Simulation summary

Zr5N4 in R-3m was studied in DFT-PBEsol, where its heat of formation equals -1.8 eV/atom.
Within DFT (r2SCAN), Ti2MnRh2NiGa2 in P-4m2 is found to have a heat of formation of -0.7 eV/atom.
Within SG4, CuAgSi4Sb6 in Cm, No. 8 is found to have a heat of formation of 0.2 eV/atom.
Within r2SCAN+rVV10, Ti2Pd2Co2ZnAl in P-4m2, No. 115 is found to have a heat of formation of -0.5 eV/atom.
Within DFT-PBEsol, Cu5RhPt2 in P3m1, No. 156 is found to have a heat of formation of 0.0 eV/atom.
GeCl2F3I in Cmce, No. 64 was studied in MS0 (remark: doubtful: it includes the strain energy of another functional's geometry), where its heat of formation equals -1.3 eV/atom.
Within MACE-MPA-0 (machine-learned potential), TiGeSe4O12 in P-1, No. 2 is found to have a heat of formation of -1.5 eV/atom.
Within DFT-PBEsol, In3Al5PAs7 in Pm is found to have a heat of formation of -0.3 eV/atom.
Within MACE-MPA-0 (machine-learned potential), MnIr3Pd in Imm2 (remark: not the ground state) is found to have a heat of formation of 0.0 eV/atom.
FeRuPt4Ni4 in P4mm was studied in r2SCAN+rVV10 (remark: doubtful: it includes the strain energy of another functional's geometry), where its heat of formation equals -0.1 eV/atom.
Within PET-OMat-S (machine-learned potential), ordered Hf2.5Ti1.5Cr3 in Pm, No. 6 is found to have a heat of formation of 0.1 eV/atom.
Pb2SnCd2Se5 in I4mm was studied in N12, where its heat of formation equals -0.4 eV/atom.
Within DFT (r2SCAN), Na2NiS2 in Ibam, No. 72 (remark: not the ground state; doubtful) is found to have a heat of formation of -0.9 eV/atom.
Ta7NbC4 in Pm was studied in hybrid DFT (HSE06), where its heat of formation equals -0.8 eV/atom.
Within DFT-PBEsol, Rb2InAuH6 in I4/mmm, No. 139 is found to have a heat of formation of -0.1 eV/atom.
Experiment gives V3Si (Pm-3n) a formation enthalpy of -150.7 kJ/mol (cubic). Within PET-OMat-S (machine-learned potential), cubic trivanadium silicide is found to have a heat of formation of -0.5 eV/atom.
SrYAuS3 in C2/m, No. 12 was studied in DFT (r2SCAN), where its heat of formation equals -1.8 eV/atom.
Within hybrid DFT (HSE06), Pd2AuAgSn4 in P-3m1, No. 164 is found to have a heat of formation of -0.3 eV/atom.
NaCaTlSn in F-43m, No. 216 was studied in RPA@r2SCAN, where its heat of formation equals -0.4 eV/atom.
Within MS0, NbCd3 in Pm-3m is found to have a heat of formation of 0.1 eV/atom.
Within DFT (r2SCAN), TaHf5O12 in C2/m (remark: doubtful) is found to have a heat of formation of -3.7 eV/atom.
Within DFT-PBEsol, AlBPSb in Pm, No. 6 is found to have a heat of formation of 0.1 eV/atom.
Within DFT (LDA), GeBiTe3 in R-3, No. 148 (remark: doubtful: it includes the strain energy of another functional's geometry) is found to have a heat of formation of -0.1 eV/atom.
Mo5Ru2 in C2/m, No. 12 was studied in PET-OMat-S (machine-learned potential), where its heat of formation equals 0.2 eV/atom.
Within DFT-PBEsol, RuNi4Si5 in Cmmm, No. 65 is found to have a heat of formation of -0.4 eV/atom.
Within HSE06+D3(BJ), VSnS3Se in P3m1 is found to have a heat of formation of -0.6 eV/atom.
Within DFT-PBEsol, NiGaSi2O6 in R3, No. 146 (ordered, space group R3, 50% unlike pairs) (remark: doubtful) is found to have a heat of formation of -2.0 eV/atom.
Y2BiTe in Fd-3m, No. 227 was studied in DFT-PBEsol, where its heat of formation equals -1.2 eV/atom.
CuBiO2 in Pma2, No. 28 was studied in r2SCAN+D3(BJ) (remark: doubtful: it includes the strain energy of another functional's geometry), where its heat of formation equals -0.8 eV/atom.
SnGeS4 in P-42c was studied in hybrid DFT (HSE06) (remark: doubtful: it includes the strain energy of another functional's geometry), where its heat of formation equals -0.3 eV/atom.
Within OFR2, AgPtCuAl5 in P4mm, No. 99 (remark: doubtful: it includes the strain energy of another functional's geometry) is found to have a heat of formation of -0.3 eV/atom.
W2SSeTe2 in P3m1 was studied in RPA@r2SCAN, where its heat of formation equals -0.4 eV/atom.